Computed values

r2SCAN+rVV10 with HSE06 band edges run on F-43m ScAuSn(110) on P63/mmc MoTe2(0001) finished: valence band discontinuity ΔEv (positive if higher in ScAuSn) = 0.937 eV, conduction band discontinuity ΔEc (positive if higher in ScAuSn) = -0.116 eV